Calculated properties

Crystal  Space group  Case  Method  Remark  Result  measured
Fe3Zn5  Cmmm  (111) surface  r2SCAN  -  work function 4.4 eV  -
NdHfSbO6  P312  -  Boltzmann equation in r²SCAN  -  fraction of the phonon thermal conductivity carried by interband tunneling at 300 K (r2SCAN BTE) 3.00 %; ratio of the largest to the smallest principal lattice thermal conductivity at 300 K calculated with r2SCAN 1.39; smallest principal value of the lattice thermal conductivity tensor at 300 K calculated with the r²SCAN functional 5.54 W m⁻¹ K⁻¹; average frequency-normalised phonon broadening at 300 K at the r2SCAN level 1.3 %; directionally averaged lattice thermal conductivity κL at 300 K from the r2SCAN phonon BTE 6.97 W m⁻¹ K⁻¹  -
NdMoO4  P21/c, #14  temperature: 300  r2SCAN  -  lattice thermal conductivity along the most conductive direction at 300 K (BTE, r2SCAN) 2.71 W m⁻¹ K⁻¹; r2SCAN-BTE orientationally averaged lattice thermal conductivity at 300 K in the isotopically pure limit 2.56 W m⁻¹ K⁻¹; r2SCAN BTE 4ph share of heat-carrying phonon scattering at T = 300 K 11.9 %; r2SCAN BTE mean free path Λ50 at 50% thermal conductivity accumulation at 300 K 9.6 nm; r2SCAN phonon thermal conductivity in the a direction at 300 K from Boltzmann transport theory 2.55 W m⁻¹ K⁻¹; b-axis κl at T = 300 K obtained by solving the BTE with the r²SCAN functional 2.42 W m⁻¹ K⁻¹  -
CaAl12O19  P63/mmc, #194  -  r²SCAN0, of the electrons alone, at long wavelengths  -  Δn 0.005; refractive index (RI) 1.710  refractive index 1.7 (single crystal, approximate, 1-2% Nd)
Hf4C3N  R-3m, #166  -  r2SCAN  -  inverse absorption coefficient α⁻¹ at 30.4 nm from time-dependent density functional theory 6.8 nm; inverse absorption coefficient α⁻¹ at 58.4 nm from time-dependent density functional theory 7.8 nm; TDDFT reflectance at 30.4 nm 3.29 %; TDDFT reflectance at 58.4 nm 25.7 %  -
Y4ZnS2(1 3 0) slab  Cmcm, #63  -  r2SCAN  -  specific surface energy 0.9 J/m^2  -
ZnGeAsP  I212121, #24  -  r²SCAN, from the elastic constants  -  longitudinal elastic wave velocity of the polycrystalline aggregate 5.46 km s⁻¹; S-wave velocity VS of the polycrystalline aggregate 3.21 km s⁻¹; elastic Debye temperature 380 K  -
MnCo  Pm-3m, #221  -  Meep, on r²SCAN+rVV10  -  wire-grid PER at 365 nm 38.9 dB; transmittance of the wire-grid polariser at a wavelength of 365 nm 67 %  -
Sc2SeO6  P212121, #19  -  DD-RSH-CAM with spin-orbit coupling  -  calculated Eg^dir − Eg (DD-RSH-CAM) 0.04 eV  -
Li2ZnCl4  Pnma  -  HSE06  -  calculated band-gap energy 6.3 eV  -
ZrGeTe3  Pnma, #62  -  HSE06  -  calculated direct gap Eg^dir 0.45 eV; calculated electronic band gap Eg with SOC included 0.30 eV  -
MgZnO2  Pna21  temperature: 900, bands: hse06, carriers: electrons, doping: 19  AMSET without the carriers' screening of phonons (r²SCAN's bands fitted to HSE06's, with spin-orbit coupling)  -  Seebeck coefficient calculated with AMSET at 900 K and an electron concentration of 10¹⁹ cm⁻³ -280 uV/K; n-type PF_max at 900 K calculated with AMSET 2.7 μW/(cm K²); maximum n-type power factor along the best axis at 900 K (AMSET) 2.7 μW/(cm K²); AMSET n-type PF_best/PF_worst at 900 K and the optimal doping for the best axis 1.0; maximum figure of merit zT under electron doping at 900 K using an assumed lattice thermal conductivity 0.20  -
Co2FeO4  Imma  temperature: 300, grain: 50  Boltzmann equation in PET-OMat, on a structure that the potential relaxed and DFT didn't  without scattering by spins  average lattice thermal conductivity at 300 K from the Boltzmann transport equation with a machine-learned potential 26.64 W m⁻¹ K⁻¹; MLIP-BTE lattice thermal conductivity κL in the best-conducting direction at 300 K 27.22 W m⁻¹ K⁻¹; lowest directional lattice thermal conductivity at 300 K from the Boltzmann transport equation with a machine-learning interatomic potential 26.00 W m⁻¹ K⁻¹; κL,max/κL,min at 300 K (MLIP, BTE) 1.05; average isotopically pure lattice thermal conductivity at 300 K (BTE, machine-learning potential) 26.69 W m⁻¹ K⁻¹; lattice thermal conductivity along the a axis at 300 K from the Boltzmann transport equation with a machine learning interatomic potential 27.22 W m⁻¹ K⁻¹  -
ordered LaTe0.75S0.25(1 1 0) slab  Pm-3m, #221  -  r²SCAN+rVV10  -  work function 2.9 eV  -
BaHgO2  R-3m, #166  -  full matrix elements in PBEsol, on HSE06's bands  -  μe from full e–ph matrix elements 15 cm2/V·s  -
SrCa2UN4  Fmm2, #42  -  r2SCAN  -  r2SCAN phonon thermal conductivity in the a direction at 300 K from Boltzmann transport theory 6.03 W m⁻¹ K⁻¹; b-axis κl at T = 300 K obtained by solving the BTE with the r²SCAN functional 7.70 W m⁻¹ K⁻¹; lattice thermal conductivity along [001] at 300 K obtained by solving the BTE with r2SCAN force constants 5.87 W m⁻¹ K⁻¹; r2SCAN BTE mean free path Λ50 at 50% thermal conductivity accumulation at 300 K 76.0 nm; r2SCAN-BTE orientationally averaged lattice thermal conductivity at 300 K in the isotopically pure limit 6.56 W m⁻¹ K⁻¹; r2SCAN BTE 4ph share of heat-carrying phonon scattering at T = 300 K 11.8 %  -